DFT results

Crystal & Symmetry & System & Method & Remark & Result \\
\hline
O vacancy with added F near the interface of HfO2/SiO2 on Si0.75Ge0.25(001) strained to Si & - & 0.1 Å from SiO$_{2}$/Si$_{0.75}$Ge$_{0.25}$ interface 1 on the upper (001) face of Si$_{0.75}$Ge$_{0.25}$, within the amorphous SiO$_{2}$ & TASK & one site in one model; one charge is only metastable; the same calculation in HSE06 missed its lab check & ε(0/-1) − E$_{VBM}$, Si$_{0.75}$Ge$_{0.25}$ -0.11 eV \\
amorphous In-Ga-Zn oxide (In:Ga:Zn = 1:1:2) & - & In atom (neighbours O at 2.14, 2.16, 2.18, 2.21, 2.22 and 2.44 Å; nearest metal In at 3.20 Å; 5.08 Å from the defect) at an O vacancy (charge +1; the missing O was bonded to 2 In and 2 Zn; nearest metals Zn at 1.7 Å, In at 2.3 Å, In at 2.8 Å, Zn at 3.1 Å and Ga at 3.1 Å) & r2SCAN & a learned potential made the glass; it may ionize in a larger cell; this form is never the stable one in HSE06 & s-orbital spin population in the atom's PAW sphere 0.004 electrons; α minus β p-electron population in the atom's PAW sphere 0.001 electrons; d-orbital spin population in the atom's PAW sphere 0.000 electrons \\
a 4-atom Al cluster on θ-TaN(0001), with a full layer of NH in the places of the next N & - & lowest form found, unreacted with the surface & RPBE & the same calculation in r2SCAN+rVV10 missed its lab check; rests on an intact structure that is metastable against reacting with the surface; an idealized termination & energy gain per atom on clustering of isolated adatoms (positive if clustering is favourable) -0.40 eV; reaction energy for cluster(N) → cluster(N−1) + isolated adatom, all adsorbed -0.54 eV; ΔE per atom relative to bulk metal 0.60 eV; per-atom atomisation energy of the adsorbed cluster into gas-phase atoms, leaving the clean slab 2.56 eV; ΔE of fission into supported clusters of size 2 and 2 -0.28 eV \\
the gas-phase reaction HfCpCl3 + SiH(NH2)3 → HfHCpCl2 + SiCl(NH2)3 & - & second reactant: a molecular model of a hydride on nitride; surface modeled: silicon nitride & PW6B95-D3(BJ)//ωB97X-D3(BJ) & not checked against measurements & ΔH$_{rxn}$ at 298 K 76.7 kJ mol⁻¹ \\
α-cristobalite SiO$_{2}$(101) with 4.9 F atoms per nm² & - & etch step (*O)3SiF + CF3(g) → (*O)2SiF• + *OCF3 (CF3• breaking the Si-O back bond, from the O side), 1.63 nm² supercell & RPBE//r2SCAN+rVV10 & not checked against measurements; other bonds change too & reaction energy from the separated reactants to the product 1.61 eV \\
reaction Rh(acac)(CO)* → Rh(CO)* + acac* on Si-terminated MnP-type RhSi(011) (axes b < a < c) & - & acac: acetylacetonate & harmonic transition-state theory on optB88-vdW//rev-vdW-DF2 & the same calculation in rev-vdW-DF2 missed its lab check on barriers & decadic logarithm of the forward rate coefficient in s⁻¹ at 200 °C 2.6; decadic logarithm of the forward rate coefficient in s⁻¹ at 300 °C 4.4; decadic logarithm of the forward rate coefficient in s⁻¹ at 400 °C 5.6; log10 of the reverse rate constant in s⁻¹ at 300 °C, per site at unit coverages 6.4 \\
Hf1 O4 Si1 & I4$_{1}$/amd & oxygen divacancy, charge -3, spin 1/2, about C1 symmetry, nucleus: Hf with 6 O at 2.19 to 2.68 Å and 1 Hf at 3.06 Å, with the most spin & r2SCAN on HSE06 geometries & hardly checked against measurements for such a metal; the orbital term is left out, and may be large; the isotropic part lacks core polarization & isotropic component of the ¹⁷⁷Hf hyperfine tensor -32.3 MHz; ¹⁷⁷Hf anisotropic hyperfine parameter b (A∥ = a + 2b) -8.29 MHz \\
the reaction cyclo[CCH(O)CHCHCH]* → cyclo[CCCH(O)CHCH]* + H* on Ru(10-15) & - & - & harmonic transition-state theory on optB88-vdW//rev-vdW-DF2 & the same calculation in rev-vdW-DF2 missed its lab check on barriers & decadic logarithm of the forward rate coefficient in s⁻¹ at 200 °C 8.1; decadic logarithm of the forward rate coefficient in s⁻¹ at 300 °C 9.1; decadic logarithm of the forward rate coefficient in s⁻¹ at 400 °C 9.7; log10 of the reverse rate constant in s⁻¹ at 300 °C, per site at unit coverages 6.9 \\
one Al adatom on freestanding perfect 1H-MoS$_{2}$ monolayer with the in-plane lattice expanded by 2% biaxially & - & saddle-point geometry for through-sheet diffusion & r2SCAN+rVV10 & - & energy required to deform the sheet 6.00 eV \\
amorphous InGaZnO4 & - & Ga atom (neighbours O at 1.81, 1.85 and 1.89 Å; H at 1.60 Å; nearest metal Ga at 3.18 Å; 1.6 Å from the defect) at an O vacancy holding two H (charge +2; as one H on metal and a hydroxyl; the missing O was bonded to 1 In, 1 Ga and 1 Zn; nearest metals Ga at 1.8 Å, In at 2.4 Å, Zn at 2.5 Å, Zn at 3.0 Å and Ga at 3.6 Å) & r2SCAN ΔSCF & not checked against measurements; a learned potential made the glass; without the cell's charged background, about 0.2 eV higher per unit of positive charge & Ga 2p BE shift vs. mean Ga BE of the defect-free film 0.41 eV \\
c-Si & - & magnesium on a lattice site, charge 0, spin 1, about C3v symmetry, nucleus: Si with 3 Si at 2.32 to 2.33 Å and 1 Mg at 2.61 Å, with the most spin, mean of 3 alike & DD-PBE0 on HSE06 geometries & the isotropic part lacks core polarization & Fermi-contact hyperfine coupling a for silicon-29 -28.3 MHz; ²⁹Si anisotropic hyperfine parameter b (with A∥ = a + 2b) -16.5 MHz \\
single C adatom on clean TiN(100) & - & - & r2SCAN+rVV10 & this method missed its lab check on barriers & lowest hopping diffusion barrier 1.536 eV \\
Mo(110) surface with a 1/2 ML (2×1) oxygen overlayer in threefold sites & - & surface Mo atom (bonded to O and 10 Mo, and to O of the adsorbate; 1.1 Å below the adsorbate-free surface's top heavy atom) beside intact adsorbed Mo(CO)6, at a coverage of 0.89/nm² & RPBE ΔSCF on r2SCAN+rVV10 geometries & its lab check passed, but had no case like this; at best metastable, as a reacted form is lower & Mo 3d5/2 BE (vs. E$_{F}$, one-point calibration to experiment) 228.05 eV; Mo 3d5/2 chemical shift referenced to the substrate's own Mo 3d5/2 line 0.15 eV \\
the reaction COOH* → CO2* + H* on Rh(111) & - & - & rev-vdW-DF2 & this method missed its lab check & activation energy from the adsorbed reactant 0.96 eV \\
t-ZrO$_{2}$:Ba (P42/nmc) with 3.12% Ba on the cation sublattice and 1.56% charge-compensating V_O on the O sublattice & - & epitaxially strained to the (111) plane of the polar phase at +2% biaxial strain, in its own lowest-energy orientation, single Zr$_{31}$BaO$_{63}$ SQS & r2SCAN+rVV10 & not checked against measurements; the tetragonal cell is distorted, and is tetragonal only on average & shortest edge length of the pseudo-cubic unit cell 5.133 Å; intermediate pseudocubic lattice parameter 5.156 Å; longest cell edge in the pseudocubic setting 5.238 Å \\
Cu(111) (clean surface) & - & reaction HfCl4 → HfCl3* + Cl* at a full inhibitor layer of 2,2,6,6-tetramethyl-3,5-heptanedione (enol) (bound by Hthd → C11H19O2* + ½ H2; 1.3 per nm²), less one molecule per cell,, surface cell area 1.48 nm² & rev-vdW-DF2//r2SCAN+rVV10 & not checked against measurements & transition-state energy referenced to the reactants at infinite separation -0.91 eV; activation energy E$_{a}$ referenced to the adsorbed state 0.13 eV; change in transition-state energy due to the inhibitor (inhibited − uninhibited, most favorable site on each) -0.27 eV; reaction energy before product desorption, relative to the separated reactants -0.98 eV \\